Computed values

According to DFT (r2SCAN), the gallium-vacancy pair (Ga_Al–V_O) in alpha-alumina (R-3c, #167) (charge state +2) has a Bader charge of O (mean over 2 atoms 3.2 Å from the defect's centre) of -1.68 e, a Bader charge of Al (one atom 3.4 Å from the defect's centre) of 2.52 e, a Bader charge of O (mean over 2 atoms 3.6 Å from the defect's centre) of -1.68 e and a Bader charge of O (one atom 3.7 Å from the defect's centre) of -1.68 e.
According to DFT (r2SCAN), a substitutional phosphorus impurity at the oxygen site in monoclinic hafnium oxide (P2_1/c, #14) (q = +1, 3-fold coordinated O site, host O–Hf bond lengths 2.04–2.14 Å) has a Bader charge of O (mean over 3 atoms 2.9 Å from the defect's centre) of -1.33 e, a Bader charge of O (one atom 3.0 Å from the defect's centre) of -1.35 e, a Bader charge of Hf (one atom 3.2 Å from the defect's centre) of 2.57 e, a Bader charge of O (mean over 2 atoms 3.3 Å from the defect's centre) of -1.33 e, a Bader charge of O (one atom 3.4 Å from the defect's centre) of -1.28 e and a Bader charge of O (one atom 3.8 Å from the defect's centre) of -1.34 e.
According to DFT (r2SCAN), Al on Si's site next to C on O's site in α-quartz SiO2 (P3221) (charge +1, atom: O with 1 C at 1.29 Å and 1 Si at 1.74 Å, 1.3 Å from the defect) has a Bader charge of O (ground state) of -1.30 e and a change in the Bader charge of O (from the perfect crystal) of 0.32 e.
According to r2SCAN on r2SCAN+rVV10 geometries, an O atom (bonded to Ru, and to Ru of the surface; one of 2 alike) of intact adsorbed RuO4 on Ru(0001) with 1 ML of H in fcc sites (surface concentration Γ = 0.99 nm⁻²) (remark: at best metastable, as a reacted form is lower) has a Bader charge of O (ground state) of -0.75 e, a Bader charge of O (with the core hole, counting its charge) of -0.59 e and an adsorbate's gain of Bader electrons with the core hole (which overstates the charge transfer) of 0.86.
At the r2SCAN on r2SCAN+rVV10 geometries level, a surface O atom (bonded to H, Ga and In; donating an H bond to O; 2.7 Å below the surface's top heavy atom) of amorphous InGaZnO4 surface at a coverage of 6.9 OH per nm² (remark: one small patch, and a learned potential made the glass; the surface is metastable, as it has a lower form) shows a Bader charge of O (ground state) of -1.35 e and a Bader charge of O (with the core hole, counting its charge) of -0.85 e.
At the r2SCAN on r2SCAN+rVV10 geometries level, an O atom (in C9H21O3Ti; bonded to C and Ti; accepting an H bond from O; one of 3 alike) of the adsorbed product of the step O-H* + Ti(OiPr)4 → O-Ti(OiPr)3* + iPrOH on anatase TiO2(001) hydroxylated to 4.7 terminal OH groups/nm² (surface concentration Γ = 0.78 nm⁻²) (remark: the real surface's full reconstruction is left out; the product may have lower forms) shows a Bader charge of O (ground state) of -1.17 e, a Bader charge of O (with the core hole, counting its charge) of -0.71 e, an adsorbate's gain of Bader electrons with the core hole (which overstates the charge transfer) of 0.19 and a range of the initial-state O 1s shifts over the like atoms (highest less lowest) of 0.24 eV.
According to r2SCAN on r2SCAN+rVV10 geometries, a surface O atom (bonded to 3 Mo, and to Ti of the adsorbate; 0.1 Å above the adsorbate-free surface's top heavy atom; one of 2 alike) beside intact adsorbed TiCl4 on (110) surface of molybdenum with a 2×1 superstructure of oxygen in threefold hollows at half-monolayer coverage (surface concentration Γ = 0.89 nm⁻²) (remark: partly dissociated, with a bond stretched by over 18%; at best metastable, as a reacted form is lower) has a Bader charge of O (ground state) of -1.18 e, a Bader charge of O (with the core hole, counting its charge) of -0.80 e and a range of the initial-state O 1s shifts over the like atoms (highest less lowest) of 0.09 eV.
According to r2SCAN on r2SCAN+rVV10 geometries, an O atom (bonded to H and C; donating an H bond to O) of gaseous 2,2,6,6-tetramethyl-3,5-heptanedione (enol) (Hthd) (isolated, in vacuum) has a Bader charge of O (ground state) of -1.23 e and a Bader charge of O (with the core hole, counting its charge) of -0.73 e.
At the DFT (r2SCAN) level, a substitutional zinc impurity at the hafnium site in zircon-type hafnium silicate (charge -2, atom: O with 1 Si at 1.61 Å, 1 Zn at 2.11 Å and 1 Hf at 2.17 Å, 2.1 Å from the defect) shows a Bader charge of O (ground state) of -1.49 e and a change in the Bader charge of O (from the perfect crystal) of 0.00 e.
At the DFT (r2SCAN) level, a substitutional beryllium impurity at the indium site in bixbyite indium oxide (charge -1, on the In site with 6 O at 2.13 to 2.23 Å, atom: O with 1 Be at 1.62 Å and 3 In at 2.22 to 2.31 Å, 1.6 Å from the defect) shows a Bader charge of O (ground state) of -1.44 e and a change in the Bader charge of O (from the perfect crystal) of -0.15 e.
According to DFT (r2SCAN), a vacancy on the tin sublattice in alpha-tin monoxide (charge -2, atom: O with 3 Sn at 2.09 to 2.12 Å, 2.5 Å from the defect) has a Bader charge of O (ground state) of -1.28 e and a change in the Bader charge of O (from the perfect crystal) of 0.04 e.
According to r2SCAN on r2SCAN+rVV10 geometries, an O atom (in O2S; bonded to S, and to Si of the surface) of reacted SO2 (inserted into a surface Si-Si bond) on Cl/Si(100)-(2×1) (1 ML, one Cl per dimer atom) (surface concentration Γ = 0.85 nm⁻²) (remark: other products may be lower) has a Bader charge of O (ground state) of -1.40 e, a Bader charge of O (with the core hole, counting its charge) of -0.85 e and an adsorbate's gain of Bader electrons with the core hole (which overstates the charge transfer) of 0.38.
At the r2SCAN on r2SCAN+rVV10 geometries level, a surface O atom (bonded to H and 2 Ga; 0.2 Å below the adsorbate-free surface's top heavy atom) beside reacted acetylacetone (enol) (split into C5H7O2 (on Ga) and H (on O)) on bare (010) β-Ga2O3 (surface concentration Γ = 0.73 nm⁻²) (remark: the surface is metastable, as it has a lower form; other products may be lower) shows a Bader charge of O (ground state) of -1.27 e and a Bader charge of O (with the core hole, counting its charge) of -0.84 e.
At the DFT (r2SCAN) level, a substitutional gallium impurity at the germanium site in rutile germanium dioxide (P4_2/mnm, #136) (charge -1, atom: O with 2 Ge at 1.85 Å and 1 Ga at 1.94 Å, 1.9 Å from the defect) shows a Bader charge of O (ground state) of -1.30 e and a change in the Bader charge of O (from the perfect crystal) of -0.01 e.
At the r2SCAN on r2SCAN+rVV10 geometries level, an O atom (bonded to C, and to Ta of the surface; O-C 1.20 Å, O-surface Ta 2.27 Å; one of 2 alike) of intact adsorbed Mo(CO)6 on bare cubic TaN(100), distorted (coverage 0.65 per nm²) (remark: the thin slab distorts; the surface is metastable, as it has a lower form) shows a Bader charge of O (ground state) of -1.26 e, a Bader charge of O (with the core hole, counting its charge) of -0.79 e and an adsorbate's gain of Bader electrons with the core hole (which overstates the charge transfer) of 0.81.
According to DFT (r2SCAN), interstitial oxygen diffusion in platinum dialuminide (Fm-3m, #225) (highest-energy TS for 3D migration, O coordination: 3 Al + 1 Pt) has a Bader charge of O of -1.57 e and a Bader volume of O of 12.8 Å³.
According to DFT (r2SCAN), the vacancy-vacancy pair (V_O–V_O) in zirconium silicate (I4_1/amd, #141) (charge state 0) (remark: the vacancy's electrons may be shared out unevenly) has a Bader charge of O (mean over 4 atoms 3.8 Å from the defect's centre) of -1.49 e, a Bader charge of O (mean over 2 atoms 4.0 Å from the defect's centre) of -1.49 e and a Bader charge of Si (mean over 2 atoms 4.7 Å from the defect's centre) of 3.18 e.
At the r2SCAN on r2SCAN+rVV10 geometries level, a surface O atom (bonded to 3 Mg, and to Hf of the adsorbate; 0.1 Å above the adsorbate-free surface's top heavy atom) beside the adsorbed product of the step O-H* + HfCl4 → O-HfCl3* + HCl on hydroxylated MgO(111) surface with 13.1 bridging OH groups per nm² (surface concentration Γ = 1.09 nm⁻²) (remark: the product may have lower forms) shows a Bader charge of O (ground state) of -1.40 e and a Bader charge of O (with the core hole, counting its charge) of -0.82 e.
At the r2SCAN on r2SCAN+rVV10 geometries level, a surface O atom (bonded to 2 H; accepting an H bond from O, donating 2 H bonds to O; 2.1 Å above the adsorbate-free surface's top heavy atom) beside reacted OH (split into O (on Ti) and H2O (with OH from the slab, with no bond to the surface)) on TiN(111) covered by 2/3 ML O + 1/3 ML OH, both on the N sites that continue the bulk lattice (surface concentration Γ = 1.08 nm⁻²) (remark: an idealized termination; other products may be lower) shows a Bader charge of O (ground state) of -1.27 e and a Bader charge of O (with the core hole, counting its charge) of -1.09 e.
At the DFT (r2SCAN) level, a substitutional carbon impurity at the oxygen site in monoclinic zirconia (charge -2, on the O site with 4 Zr at 2.15 to 2.27 Å, atom: O with 3 Zr at 2.01 to 2.19 Å, 2.6 Å from the defect) shows a Bader charge of O (ground state) of -1.29 e and a change in the Bader charge of O (from the perfect crystal) of 0.01 e.